Calculated properties

Task: estimate the TASK result for an O vacancy near the interface of SiO2 on the polar faces of 4H-SiC (3.1 Å into the amorphous SiO2 from interface 1, the Si face, (0001), of 4H-SiC against SiO2) (remark: one site in one model; one charge is only metastable; the same calculation in HSE06 missed its lab check).
Answer: E(+1/0) − E<sub>V</sub> in terms of the 4H-SiC valence band edge -0.58 eV